DFT results

Formula	Method	Electron effective mass [electron masses]
demicheleite-(Br) (BiSBr)	DFT (LDA)	0.38